Simulation summary

Compound; Symmetry; System; Functional; Remark; Lowest resonant phonon-scattering frequency (sharp or broad, from the scattering phase shifts) [THz]
wurtzite AlN; P63mc; Zr on Al's site, charge -1, 2 unpaired electrons; PBEsol (partly with r2SCAN force constants) + T-matrix; "not checked against measurements; the defect's scattering is probably a little low; a charged defect's resonance can depend on the cell's size; leaves out scattering by the defect's spin or reorientation; from a small supercell, whose images affect the defect strongly"; 4.0
C; Fd-3m; Ba on C's site, charge +2, 2 unpaired electrons; r2SCAN + T-matrix; "not checked against measurements; leaves out scattering by the defect's spin or reorientation"; 4.4